r²SCAN gives BiPt4Pd2 [C2/m, monoclinic] a calculated energy gap of 0.00 eV.

HSE06 gives InSrRbCl6 [P-31c, trigonal] a calculated energy gap of 5.34 eV.

r²SCAN gives ZnPd2CaSr [Imm2, orthorhombic] a bare Drude plasma energy of 4.69 eV, a minimum unscreened plasma energy over polarizations of 4.05 eV, a lowest plasmon excitation energy of 7.14 eV, a Q_LSP (−ε′/ε″) at 633 nm of 0.41, an opaque-surface solar absorptance α_sol of 40 % and a light transmittance τv of a 10 nm layer of 42 %.

r2SCAN+rVV10 gives Pd3K3As2 [R-3m, rhombohedral] an E_form of -0.47 eV/atom.

r²SCAN gives Co4Nb3B7 [Cmcm, orthorhombic] an E_form of -0.57 eV/atom.

r2SCAN+rVV10 predicts that CuLuRb2Cl6 [Fm-3m, cubic] has a CBM effective mass of 0.36 m₀.

r²SCAN gives AlGa2Y6 [P-62m, hexagonal] an average Y Bader charge of 1.25 e, an average Ga Bader charge of -2.41 e and an average Al Bader charge of -2.70 e.

r2SCAN+rVV10 predicts that Cd3AsI2Cl [Pm, monoclinic] has an I 5p electron count per atom (filled states) of 5.6, a centroid of the occupied I 5p PDOS (E_VBM = 0) of -2.28 eV, a Cl 3p electron count per atom (filled states) of 5.7 and a centroid of the occupied Cl 3p PDOS (E_VBM = 0) of -3.45 eV.

r²SCAN predicts that Sc5CO5 [C2/m, monoclinic] has a volume-normalized absorption cross section of a small nanosphere in water (400–700 nm) of 6.9 μm²/μm³ and a volume-normalized absorption cross section of a small nanosphere in water (700–1350 nm) of 23 μm²/μm³.

r²SCAN gives Cu2Pd5Hf [I4/mmm, tetragonal] a reflectance at 450 nm of 61 %, a reflectance at 550 nm of 61 %, a reflectance at 633 nm of 59 % and a reflectance at 650 nm of 60 %.

HSE06 gives PmLaO2Br2 [P4mm, tetragonal] (remark: 4f levels left out) a calculated energy gap of 5.35 eV.

r²SCAN predicts that RbBaC2O6 [C2/c, monoclinic] has a magnetization of 0.067 T and an electron spin polarisation at εF of -100 %.